calcium lead oxide (Ca4PbO5) (#87) by SevenNet-l3i5 (machine-learned potential) (remark: without LO-TO splitting) → highest optical phonon frequency at Γ 406 1/cm
calcium nickel nitride (Ca2NiN2) (#12) by MACE-MPA-0 (machine-learned potential) (remark: without LO-TO splitting) → highest optical phonon frequency at Γ 509 1/cm
V2Sn (I4/mmm), +2% biaxial strain in the (100) plane by HSE06 hybrid DFT (remark: without LO-TO splitting) → highest optical phonon frequency at Γ 307 1/cm
ordered In0.5Al0.5Se (#9) by DFT (PBEsol) (remark: without LO-TO splitting) → highest optical phonon frequency at Γ 368 1/cm
nickel zirconium fluoride (NiZrF6) (#225), -0.75% isotropic strain within the (001) plane by PET-OMat-S (machine-learned potential) (remark: without LO-TO splitting) → highest optical phonon frequency at Γ 669 1/cm
zirconium carbide (Zr3C2) (#164) by vdW-DF3-opt2 (remark: without LO-TO splitting) → highest optical phonon frequency at Γ 566 1/cm
La3AlS (Pm-3m) by HSE06 hybrid DFT (remark: without LO-TO splitting) → highest optical phonon frequency at Γ 367 1/cm
PtSSe (#12) by HSE06+D3(BJ) (remark: without LO-TO splitting) → highest optical phonon frequency at Γ 358 1/cm
Ta-Mo-Pd compound Ta4MoPd (#123) by EAM (force field) (remark: without LO-TO splitting) → highest optical phonon frequency at Γ 184 1/cm
indium gallium phosphide (InGa2P3) (#44) by r2SCAN meta-GGA (remark: without LO-TO splitting) → highest optical phonon frequency at Γ 380 1/cm
ClBr (#14) by HSE06+D3 (remark: without LO-TO splitting) → highest optical phonon frequency at Γ 435 1/cm
Nb-Mo-Al compound NbMoAl (#74) by PET-OMat-S (machine-learned potential) (remark: without LO-TO splitting) → highest optical phonon frequency at Γ 496 1/cm
Sr2ZnO2Br2 (#12), +1% biaxial strain parallel to (100), zero out-of-plane strain by r2SCAN meta-GGA (remark: without LO-TO splitting) → highest optical phonon frequency at Γ 691 1/cm
ordered ZnGaSnSb2.5As0.5 (#5) by r2SCAN meta-GGA (remark: without LO-TO splitting) → highest optical phonon frequency at Γ 218 1/cm
CsRbSbF5 (#38), +1.6% isotropic strain within the (100) plane by DFT (PBEsol) (remark: without LO-TO splitting) → highest optical phonon frequency at Γ 520 1/cm
B2NP (#115) by r2SCAN meta-GGA (remark: without LO-TO splitting) → highest optical phonon frequency at Γ 922 1/cm